First-principles data

Ti5Si3 (space group P63/mcm), N trapped at a vacancy of Si, N next to 4 Ti, including the vacancy's formation, N taken from NH3 with release of H2, removed Si referred to the pure element; RPBE on rescaled r2SCAN geometries (remark: not checked against measurements; a site further from the vacancy may bind it more); solution energy E$_{sol}$ excluding zero-point energy: 2.35 eV; energy of solution corrected for zero-point vibrations using r2SCAN frequencies: 1.90 eV
unsupported (101) nanosheet comprising 8 cationic layers of t-HfO$_2$ (P42/nmc), indexing cell 3.6 Å × 3.6 Å × 5.2 Å, H$_2$O uptake of 4 per 45 Å² per side; LDA on r2SCAN+rVV10 geometries (remark: not checked against measurements; it may have no barrier to the lower form; only metastable); excess energy over the bulk monoclinic (P21/c) polymorph and free H$_2$O molecules at 0 K: -1.6 meV per cation
SiHI2 adsorbed on Ni-terminated δ-Ni2Si(100) (axes b < a < c) precovered with 13.4 Si per nm², 1.05 nm² cell; r2SCAN+rVV10//rev-vdW-DF2 (remark: the same calculation in rev-vdW-DF2 missed its lab check on clean surfaces; the surface itself rearranges; an adsorbed state may be short-lived); adsorption energy relative to that on the clean surface (positive = destabilized): 1.36 eV
Si$_2$Cl$_6$/C54-TiSi$_2$(111) (Si termination, Br precoverage 8.8 nm⁻²), surface cell area 1.36 nm²; rev-vdW-DF2 (remark: this method missed its lab check on clean surfaces; the surface itself rearranges; the layer rearranges into a lower form than its reference; the search may have missed a lower arrangement of the layer; may include a further rebuilding of the surface; the layer is metastable); energy of adsorption (negative = exothermic): -0.37 eV; adsorption energy relative to that on the clean surface (positive = destabilized): 0.13 eV
RuO$_2$ (ruthenium dioxide) (space group P4$_2$/mnm), bound Ar–vacancy pair, with the vacancy on the Ru site,, Ar coordinated by 6 O; r2SCAN (remark: run without spin, though r2SCAN would give the crystal moments; rough, from a coarse k-mesh); relaxation volume ΔV$_{rel}$: 12.8 Å³
zircon-type ZrSiO$_4$, interstitial Pd (Pd$_{\mathrm{i}}$) diffusion, path: the lowest for long-range travel along one line, charge 0; PBEsol (remark: a rival form or path lies close; not checked against measurements); activation volume for migration (positive when the barrier increases with pressure): -0.3 Å³; dE_m/dε for in-plane biaxial strain, (001) plane (ε > 0 in tension): -3 meV/%; strain derivative of the migration barrier for uniaxial stress along [100] (tensile strain positive): -1 meV/%
a-InZnO (In:Zn = 1:1), O atom (bonded to 3 In and 1 Zn at 1.94 to 2.55 Å), undefected host, quenched structure no. 5; LAK on r2SCAN geometries (remark: such values missed their lab check; a learned potential made the glass); ¹⁷O quadrupole coupling constant (C_Q): -1.29 MHz
the reaction SiH2Cl2* → SiH2Cl* + Cl* on Si-terminated Mo3Si(110) precovered with 3.7 N(CH3)2 per nm², 1.35 nm² cell; optB88-vdW//rev-vdW-DF2 (remark: not checked against measurements; the layer rearranges into a higher form than its reference, and a lower one may exist; the search may have missed a lower arrangement of the layer); reaction energy with each species adsorbed separately: -0.05 eV
amorphous 1:1:2 indium-gallium-zinc oxide, In atom (bonded to 5 O at 2.06 to 2.41 Å), undefected host, quenched structure no. 8; r2SCAN with semicore states (remark: such values missed their lab check, which had only other elements; a learned potential made the glass); ¹¹⁵In quadrupole coupling C_Q (eQV_zz/h): -223 MHz
amorphous Ga-Zn oxide (Ga:Zn = 1:2), O atom (bonded to 1 Ga and 2 Zn; 3.10 Å from the defect) at an O vacancy (charge 0; the missing O was bonded to 1 Ga and 3 Zn; nearest metals Zn at 1.4 Å, Ga at 1.7 Å, Zn at 1.9 Å, Zn at 2.4 Å and Zn at 3.4 Å); HSE06 on r2SCAN geometries (remark: such values missed their lab check; a learned potential made the glass); ¹⁷O quadrupole coupling constant (C_Q): 4.71 MHz
W$_2$C (ditungsten carbide) (space group P$\bar{3}$1m), manganese impurity atoms dissolved, rich limits from the elemental reference phases or the onset of spontaneous vacancy formation, neglecting secondary compound phases; r2SCAN (remark: this method missed its lab check; this route is in doubt); activation energy for W-vacancy-mediated diffusion at equilibrium under W-rich conditions, referenced to the most stable site: 4.11 eV; equilibrium activation energy Q for diffusion via W vacancies in the C-rich limit, measured from its lowest-energy site: 4.07 eV
1:4:8 reaction of gaseous ZrF$_4$, SiCl$_4$ and H$_2$ yielding one formula unit of solid ZrSi$_2$ plus 2 SiF$_2$(g) and 16 HCl(g); r2SCAN+rVV10//rev-vdW-DF2 (remark: this method missed its lab check, putting depositions too far uphill); electronic contribution to the reaction energy: 15.76 eV; free energy change of the reaction at 200 °C, 1 bar of each gas: 11.68 eV; free energy change of the reaction at 300 °C, 1 bar of each gas: 10.84 eV; free energy change of the reaction at 400 °C, 1 bar of each gas: 10.01 eV
a-SiO$_2$ with OH:Si = 1:6 (Si$_{36}$O$_{75}$H$_6$ cell), reaction Si-OH + CH3OH → Si-OCH3 + H2O of one molecule with one Si-OH bond, at one 1.62 Å bond picked for a low product, with the attacked Si bonded to 4 O, and the leaving O to 1 H and 1 Si at an angle of 115° to the bond, with the molecule beside it, before it reacts; r2SCAN+rVV10 (remark: the glass is a bond-switching model); Si–O distance (attacked atom to leaving atom): 1.61 Å; Si(attacked)–O(molecule) distance: 3.44 Å; distance between the attacking molecule's oxygen and the transferring hydrogen: 0.97 Å; internuclear distance r from the migrating H to the leaving-group O: 3.02 Å
H-passivated Si(100)-2×1 surface made up of H–Si–Si–H dimers, band of the skeletal bend at CH bonded to two C (mixed with the C-C stretch of CH bonded to two C; 2 modes per cell) at the reacting site after the step Si-H* + SiPh(OMe)3 → Si-SiPh(OMe)2* + MeOH, cell area 1.2 nm²; r2SCAN+rVV10 (remark: the product may have lower forms); fraction of the band's vibrational character from the assigned motion: 44 %
Ga_Si near the SiO$_2$/GaN polar-face interfaces, 2.0 Å into the amorphous SiO2 from interface 2, the N face, (000-1), of GaN against SiO2, at a site bonded to 1 N + 3 O, Fermi level at the VBM of GaN, against α-Ga and Si; r2SCAN (remark: one site in one model; not checked against measurements); formation energy of the defect with charge q = +1: 4.42 eV; formation energy of the defect with charge q = 0: 4.05 eV; formation energy of the defect with charge q = -1: 4.68 eV
Ga at the coincidence interface of Cu(111) with Ti-terminated TiN(111), most stable interstitial site, one solute atom per 0.66 nm², matched at 4:3 surface cells, rotated by 30°, TiN strained by -2.4% and -2.4%; r2SCAN (remark: not checked against measurements; an idealized interface, with no sites tried inside the TiN); energy change on moving the solute from a substitutional site in bulk Cu to the segregation site: 0.72 eV